Calculations on Bi2BrLaO4 [P4/mmm] with DFT-r2SCAN yield a magnitude of the Bi quadrupole coupling constant of 181 MHz, a highest ν_NQR(Bi) of 30.2 MHz, a principal EFG component Vzz at the O site of 7.87 ×10²¹ V/m², an O quadrupolar asymmetry parameter ηQ of 0.84, a magnitude of the O quadrupole coupling constant of 4.87 MHz and a highest ν_NQR(O) of 1.32 MHz. With r2SCAN+U, we obtain for BaCo6Cu2O24Sr7 [Amm2] a magnitude of the Cu quadrupole coupling constant of 13.4 MHz and a highest ν_NQR(Cu) of 6.71 MHz. With DFT-r2SCAN, we obtain for the vanadium molybdenum boride V2MoB2 [P4/mbm] a magnitude of the Mo quadrupole coupling constant of 1.02 MHz, a highest ν_NQR(Mo) of 0.306 MHz, a principal EFG component Vzz at the B site of 0.32 ×10²¹ V/m², a B quadrupolar asymmetry parameter ηQ of 0.78, a magnitude of the B quadrupole coupling constant of 0.311 MHz and a highest ν_NQR(B) of 0.171 MHz. With r2SCAN+U, we obtain for the lanthanum uranium titanium oxide LaUTiO6 [P-31c] a magnitude of the Ti quadrupole coupling constant of 6.29 MHz, a highest ν_NQR(Ti) of 1.35 MHz, a principal EFG component Vzz at the O site of 1.69 ×10²¹ V/m², an O quadrupolar asymmetry parameter ηQ of 0.76, a magnitude of the O quadrupole coupling constant of 1.04 MHz and a highest ν_NQR(O) of 0.288 MHz. With DFT-r2SCAN, we obtain for the copper magnesium gallium selenide CuMg2GaSe4 [I-42m] a magnitude of the Mg quadrupole coupling constant of 1.65 MHz, a highest ν_NQR(Mg) of 0.495 MHz, a principal EFG component Vzz at the Ga site of 0.57 ×10²¹ V/m², a Ga quadrupolar asymmetry parameter ηQ of 0.00, a magnitude of the Ga quadrupole coupling constant of 2.36 MHz and a highest ν_NQR(Ga) of 1.18 MHz. Calculations on HfTi2ZnN [P4/mmm] with DFT-r2SCAN yield a magnitude of the Ti quadrupole coupling constant of 56.0 MHz, a highest ν_NQR(Ti) of 12.0 MHz, a principal EFG component Vzz at the Zn site of 1.30 ×10²¹ V/m², a Zn quadrupolar asymmetry parameter ηQ of 0.00, a magnitude of the Zn quadrupole coupling constant of 3.83 MHz and a highest ν_NQR(Zn) of 1.15 MHz. Calculations on the rubidium potassium lithium sulfide RbKLi2S2 [P4mm] with DFT-r2SCAN yield a magnitude of the K quadrupole coupling constant of 1.74 MHz, a highest ν_NQR(K) of 0.869 MHz, a principal EFG component Vzz at the Li site of 0.085 ×10²¹ V/m², a Li quadrupolar asymmetry parameter ηQ of 0.23, a magnitude of the Li quadrupole coupling constant of 0.083 MHz and a highest ν_NQR(Li) of 0.042 MHz. Calculations on HfZr2Pd5 intermetallic [Pbam] with DFT-r2SCAN yield a magnitude of the Zr quadrupole coupling constant of 14.5 MHz and a highest ν_NQR(Zr) of 4.34 MHz.